a-InGaZnO4, Zn atom (bonded to 5 O; 3.62 Å from the defect) at interstitial H (charge +1; as a hydroxyl; nearest metals Ga at 2.4 Å, Ga at 2.5 Å, In at 2.5 Å, In at 2.6 Å and Zn at 3.3 Å) | HSE06 on r²SCAN geometries (remark: such values missed their lab check; a learned potential made the glass) | C_Q (e²qQ/h) of ⁶⁷Zn: -18.9 MHz